Simulation summary

## LaAgAl4Ge2 (R-3m), (10-10) surface, 3.7 Å film
GGA-PBEsol results
surface energy per unit area: 1.22 J/m2

## rhombohedral NaYSSe(11$\bar{2}$0) (No. 160), 6.0 Å thick layer
GGA-PBEsol results
surface energy per unit area: 0.92 J/m2

## Ag2Cu7 (P-31m), (11-20) surface, 4.6 Å film
r2SCAN+D3(BJ)-ATM results
remark: doubtful: it includes the strain energy of another functional's geometry
surface energy per unit area: 1.67 J/m2

## tetragonal Co$_8$In(001) (No. 139), 7.1 Å thick layer
MACE-MPA-0 (machine-learned potential) results
surface energy per unit area: 2.16 J/m2

## tetragonal RhIn$_2$(101) (No. 140), 6.4 Å thick layer
GGA-PBEsol results
remark: doubtful: the cells may differ in a second way, such as a distortion that only some of them made, so their differences needn't come from the stated change
surface energy per unit area: 1.02 J/m2

## trigonal MgCdZn$_2$Te$_4$(11$\bar{2}$0) (No. 156), 11.0 Å thick layer
PET-MAD-S 1.6 (machine-learned potential) results
surface energy per unit area: 0.27 J/m2

## orthorhombic Ag$_2$CuSn(100) (No. 59), 9.2 Å thick layer
PET-OMat-S (machine-learned potential) results
surface energy per unit area: 0.64 J/m2

## hexagonal ZrAuIn(10$\bar{1}$0) (No. 189), 12.4 Å thick layer
PET-OMat-S (machine-learned potential) results
surface energy per unit area: 1.31 J/m2